DFT results

r2SCAN+rVV10 gives rhombohedral La7PCl12 (R-3) a formation energy of -2.47 eV/atom.
r2SCAN predicts that monoclinic SrCrSeO6 (C2) has a largest spin moment within a sphere of 1.60 μB.
r2SCAN shifted to the HSE06 gap predicts that Li3PdSc3O8 (R-3m) has a refractive index at 589 nm (across c) of 2.20 and a refractive index at 589 nm (along c) of 2.00.
r2SCAN+U gives Mg30ZnFeO32 (P4/mmm) a calculated band gap of 3.26 eV.